Computed values

compound	case	functional	remark	result
the gas-phase reaction TeF → Te + F	-	a collision-limit estimate on ωB97M-V//PBE0-D3(BJ)	not checked against measurements; spin-orbit coupling is treated only roughly	log10 of an upper bound on the high-pressure rate constant in s⁻¹ at 200 °C -22.8; log10 of an upper bound on the high-pressure rate constant in s⁻¹ at 300 °C -16.2; log10 of an upper bound on the high-pressure rate constant in s⁻¹ at 400 °C -11.5
amorphous InGaZnO4	Zn atom (bonded to 4 O; 3.82 Å from the defect) at interstitial H (charge -1; as a hydroxyl; nearest metals Zn at 2.3 Å, Zn at 2.5 Å, Ga at 2.6 Å, Zn at 2.6 Å and Ga at 2.7 Å)	DFT-r2SCAN	not checked against measurements; a learned potential made the glass; metals trap two of the electrons, and in HSE06 such forms are almost never as stable as charge +1; without the cell's charged background, about 0.2 eV higher per unit of positive charge; with the core hole its sign may differ	Zn 1s binding energy shift without final-state effects, relative to the Zn average in the defect-free film -0.15 eV; initial-state ΔBE(Zn 1s) vs. the same atom without the defect -0.16 eV
gaseous MoMeF2	name: difluoro(methyl)molybdenum	ωB97M-V without VV10//ωB97X-D3(BJ)	not checked against measurements	orientationally averaged static electronic polarizability 7.93 Å³
amorphous Si3N4 with 4.3 NH2 and 4.3 NH per nm², carrying the product of N-H* + Ru(EtCp)(dmpd) → N-Ru(EtCp)* + Hdmpd	reaction Ru(EtCp)* + H2 → RuH(EtCp)* + H* (with that H on an atom that held the fragment), 1.16 nm² cell	HSE06-D3(BJ)//r²SCAN+rVV10	not checked against measurements; its edge-sharing tetrahedra may be unusually reactive; one patch of a glass that a learned potential made; the precursor's own reaction is doubtful; the reference surface relaxed to a lower form; the slab has a lower form	E(adsorbed products) − E(separated reactants) -0.44 eV
bare W(110) slab	reaction Hf(OtBu)4 → Hf(OtBu)3* + OtBu* (Hf(OtBu)4 = tetrakis(tert-butoxo)hafnium) at a full inhibitor layer of butanethiol (bound by BuSH → C4H9* + S* + ½ H2; 2.7 per nm²), 1.48 nm² supercell, gas pressure 10 Pa	transition-state theory on optB88-vdW//r²SCAN+rVV10	not checked against measurements; the inhibitors move aside, over an unknown barrier; with estimated vibrations	log10 k_fwd (k_fwd in s⁻¹, adsorbed reactant) at 250 °C -21.9
amidinate ligand loss Al(Me-amd)(CH₃)* → Al(CH₃)* + Me-amd* on mixed Al/Ni-terminated NiAl(110)	Me-amd: N,N'-dimethylacetamidinate	harmonic transition-state theory on RPBE//rev-vdW-DF2	DFT didn't follow the whole path	log10 k_fwd (s⁻¹) at 200 °C 3.3; log10 k_fwd (s⁻¹) at 300 °C 4.7; log10 k_fwd (s⁻¹) at 400 °C 5.7; log10 of the reverse rate constant in s⁻¹ at 300 °C, per site at unit coverages 7.1
SiO₂ (amorphous, surface OH: 4.1 nm⁻²)	cell's unreacted O-H bonds (3, held in place) around the step O-H* + O-SiH3* → (O)2SiH2* + H2 (earlier: SiH3(NiPr2) binds at O-H and loses NiPr2 as HNiPr2), supercell cross-section 1.5 nm²	PBEsol Born charges	not checked against measurements; one small patch, and a learned potential made the glass; the product may have lower forms; rough, from few k-points	post-reaction IR intensity summed over their stretching modes, with the field perpendicular to the surface 50 km/mol
Cu(111) (clean surface)	surface Cu atom (bonded to 9 Cu, and to O of the adsorbate; 0.1 Å above the adsorbate-free surface's top heavy atom; one of 2 alike) beside reacted SO2Cl2 (split into O2S (on Cu) and 2 × Cl (on Cu)), surface coverage 1.14 nm⁻²	r²SCAN+rVV10	other products may be lower	Cu-Cu bond length (min) 2.50 Å; Cu-Cu bond length (max) 2.62 Å; Cu–O(ads) bond length 2.02 Å
Mo(321) surface reaction step N(CH₃)₂(s) + H₂O(s) → HN(CH₃)₂(s) + OH(s), with (s) denoting an adsorbed surface species	-	optB88-vdW//rev-vdW-DF2	the same calculation in rev-vdW-DF2 missed its lab check	activation barrier with respect to the separately adsorbed reactants 0.60 eV
AlN glass	one H2 molecule, static geometry at the minimum-energy site of one simulation cell, centre 2.37 Å from the closest atom of the guest-free glass, closest contact H···N = 2.21 Å	r²SCAN+rVV10	a learned potential made the glass; for the intact gas, which may also react with the glass	guest harm. vib. freq. (highest, glass fixed) 4100 cm⁻¹; 2nd highest harmonic eigenfrequency of the guest with the glass immobilised 790 cm⁻¹; 3rd highest harmonic frequency of the guest (host atoms fixed) 550 cm⁻¹; 4th highest harmonic vibrational wavenumber of the guest in the rigid glass 460 cm⁻¹; 5th highest harmonic vibrational wavenumber of the guest in the rigid glass 400 cm⁻¹; 6th highest harmonic vibrational wavenumber of the guest in the rigid glass 210 cm⁻¹
the reaction CH2C(C)C* → CH2CC* + C* on Ru(0001)	-	optB88-vdW//rev-vdW-DF2	not checked against measurements	reaction energy for separately adsorbed reactants and products -0.68 eV
the aqueous conversion of [Ga(C2H4NO2)(H2O)4]²⁺ (octahedral, singlet, ligand bound by 1 amine N and 1 carboxyl O) to [Ga(C2H5NO2)(OH)(H2O)4]²⁺ (octahedral, singlet, ligand bound by 1 carboxyl O, protonated at amine N)	balanced by liquid water; ligand, in any protonation state: glycinate	LC-ωPBE-D3(BJ)/SMD//B3LYP-D4 with no outer waters	not checked against measurements	standard Gibbs energy change (ΔG°, 25 °C) 11.8 kJ mol⁻¹
Si-terminated MnP-type RhSi(011) with Sb substituted for one Rh atom 0.5 Å below the surface	shortest axis b, longest axis c, antimony relaxes out of the lattice site	rev-vdW-DF2	this method missed its lab check on pure metals; metastable, as the impurity lies lower away from the site; reference state: a whole plane shifted sideways, so it may depend on the slab's size; reference state: metastable, as a structure with a displaced host atom lies lower	energy change on moving the impurity to this site from an equivalent site 3.3 Å below the surface -2.12 eV
reaction Ir(MeCp)(cod)(g) + 28 HCOOH(g) → Ir(s) + 42 CO(g) + 47/2 H2(g) + 14 H2O(g)	cod: 1,5-cyclooctadiene	RPBE//rev-vdW-DF2	this method missed its lab check, putting depositions too far uphill	reaction energy without zero-point or thermal corrections 37.51 eV; ΔG at 200 °C with each gas at 1 bar -4.08 eV; ΔG at 300 °C with each gas at 1 bar -11.25 eV; ΔG at 400 °C with each gas at 1 bar -18.44 eV
the gas-phase dissociative electron attachment e⁻ + SiF2(OSiMe3) → SiF2 + OSiMe3⁻	-	PBE0-D3(BJ)//ωB97X-D3(BJ)	not checked against measurements	thermodynamic energy threshold E_thr at 0 K 0.99 eV
gas-phase dissociation AlMe2(iPr) → AlMe2 + iPr	-	r²SCAN-D4//ωB97X-D3(BJ)	not checked against measurements	dissociation energy at 0 K 2.72 eV